- fluorite CdF2 [Fm-3m]: MACE-MPA-0 (a learned potential that was trained on PBE), at its own relaxed structure and not DFT's E_f -2.17 eV atom⁻¹; vs lab value: formation enthalpy = -700.4 kJ/mol (298 K, fluorine bomb calorimetry)